clean Ir(111) surface, surface Ir atom (bonded to 9 Ir, and to O of the adsorbate; level with the adsorbate-free surface's top heavy atom; one of 2 alike) beside intact adsorbed W(CO)6, 0.98 nm⁻² coverage / r2SCAN ΔSCF on r2SCAN+rVV10 geometries (remark: its lab check passed, but had no case like this; at best metastable, as a reacted form is lower) / Fermi-referenced Ir 4f7/2 XPS binding energy calibrated to a single measured peak 60.58 eV / Ir 4f7/2 binding energy shift relative to the substrate peak -0.23 eV / initial-state contribution to the Ir 4f7/2 core-level shift relative to the substrate peak -0.24 eV / final-state contribution to the Ir 4f7/2 core-level shift relative to the substrate peak 0.01 eV